Calculated properties

ωB97M-V/SMD//B3LYP-D4 gives the transition state in the aqueous cleavage of the Zr-N bond of ZrF3-NHZr(OH)3 (a cluster model of the oxidised surface of a nitride of Zr) by acid hydrolysis with H3O⁺ (3 further explicit waters, etchant at 1 mol/L, hydrolysis; at this point: Zr-N breaks and H transfer) a Wiberg index of the scissile Zr–N bond to the leaving group of 0.06, a net atomic charge of the zirconium centre from intrinsic atomic orbitals of 1.87 e and an intrinsic atomic orbital (IAO) charge of the departing nitrogen of -0.92 e.
ωB97M-V/SMD//B3LYP-D4 predicts that the second transition state in the aqueous cleavage of the Zr-N bond of Zr(OH)3-NHZr(OH)3 (a cluster model of the oxidised surface of a nitride of Zr) by H3PO4 (3 further explicit waters, etchant at 1 mol/L, a path on which the metal first binds the new group; at this point: Zr-N breaks) has a Wiberg index of the scissile Zr–N bond to the leaving group of 0.05, a net atomic charge of the zirconium centre from intrinsic atomic orbitals of 1.77 e and an intrinsic atomic orbital (IAO) charge of the departing nitrogen of -0.96 e.